Computed values

| Crystal | Case | Functional | Remark | Result |
|---|---|---|---|---|
| α-cristobalite SiO₂(101) slab with single (Q3) silanols at a coverage of 4.9 nm⁻² | C atom (in C7H9O3Ru; bonded to 3 H and C) of the adsorbed product of the step O-Ru(EtCp)* + O3 → O-Ru(EtCpO3)* (earlier: Ru(EtCp)(dmpd) binds at O-H and loses dmpd as Hdmpd; dmpd = 2,4-dimethylpentadienyl), areal coverage of 0.61 per square nanometer | HSE06 ΔSCF on r2SCAN+rVV10 geometries | not checked against measurements; the product may have lower forms | core-level C 1s binding-energy shift (relative to C bonded to 3 H and C in gaseous Ru(EtCp)(dmpd), 1.52 Å from its heavy neighbour) -0.29 eV |
| hydroxylated m-HfO₂(1̄11) with 2.3 terminal OH, 2.3 bridging OH and 2.3 H₂O per nm² | C atom (in C12H33HfN4; bonded to 3 H and N; C-N 1.47 Å) of reacted Hf(NEtMe)4 (turned into C12H33HfN4 (with H from the slab, on Hf and O)), areal coverage of 0.76 per square nanometer | PBEsol ΔSCF on r2SCAN+rVV10 geometries | not checked against measurements; other products may be lower | C 1s CLS referenced to C bonded to 3 H and N in free Hf(NMeEt)4, average of 4 like atoms -0.08 eV |
| hydroxyl-covered (0001) face of alpha-Al₂O₃ bearing 15.3 bridged OH groups per square nanometre | C atom (in C4H10AlO2; bonded to 3 H and O) of the adsorbed product of the step O-AlMe(OiPr)* + H2O2 → O-Al(OMe)(OiPr)* + H2O (earlier: AlMe2(OiPr) monomer binds at O-H and loses Me as CH4), areal coverage of 0.73 per square nanometer | r2SCAN ΔSCF on r2SCAN+rVV10 geometries | not checked against measurements; the product may have lower forms | shift in C 1s binding energy from that of C bonded to 3 H and Al in dimethylaluminum isopropoxide (DMAI) vapor 0.66 eV; initial-state part of the C 1s shift (relative to C bonded to 3 H and Al in gaseous AlMe2(OiPr)) 1.06 eV; ΔE_FS(C 1s) relative to C bonded to 3 H and Al in gaseous AlMe2(OiPr) -0.40 eV |